First-principles data

[r²SCAN] Th4C5 (thorium carbide) (I-42d): calculated bandgap = 0.00 eV
[r²SCAN] B4 MgS: formation energy per atom = -1.65 eV per atom [lab value: MgS (Fm-3m): formation enthalpy = -346 kJ/mol (298.15 K)]
[r²SCAN] PaReN3 (protactinium rhenium nitride) (Pnma): magnetic moment = 0.00 μB/atom
[r²SCAN] Li9Ca2AlNF13 (I4mm): bulk modulus K = 88 GPa
[r2SCAN+rVV10] La2V5Sb3 (lanthanum vanadium antimonide) (R3m): maximum atomic magnetic moment μ_max = 1.70 μB, magnetic polarization J = 0.00 T, absolute spin polarisation at the Fermi level = 9 %
[r²SCAN] Ti2Nb3Fe10Sn5 intermetallic (Imm2): maximum atomic magnetic moment μ_max = 2.64 μB, magnetic polarization J = 0.00 T, absolute spin polarisation at the Fermi level = 0.00 %, E(lowest non-FM order) − E(FM) = -11 meV per magnetic atom
[r2SCAN+DMFT at 600 K with a fixed double counting, paramagnetic] Sr2CoN (I4/mcm), double counting: fixed, bands: r2scan, kelvin: 600: charge gap of the paramagnetic DMFT solution = 0.0 eV, effective mass enhancement from dynamical mean-field theory = 1.25, Sommerfeld coefficient γ per formula unit from DMFT = 7.2 mJ/(mol K²), largest long-time local moment (z component, paramagnetic DMFT) = 0.23 μB, maximum instantaneous local moment along a single axis (DMFT) = 1.42 μB
[r2SCAN+U] MgF2 (magnesium fluoride) (Pbcn): calculated bandgap = 8.27 eV [lab value: MgF2 (P42/mnm): band gap = 12.2 eV]